Q: What does LAK on r²SCAN geometries give for an O atom (bonded to 2 Ga and 2 Zn; 2.63 Å from the defect) at an O vacancy (charge +2; the missing O was bonded to 1 In, 1 Ga and 2 Zn; nearest metals Zn at 1.9 Å, Ga at 2.4 Å, Zn at 2.5 Å, In at 2.6 Å and Ga at 3.4 Å) in amorphous InGaZnO4 (remark: such values missed their lab check; a learned potential made the glass; includes a lasting rearrangement of the glass)?
A: The ¹⁷O NMR quadrupolar coupling parameter C_Q is 3.86 MHz.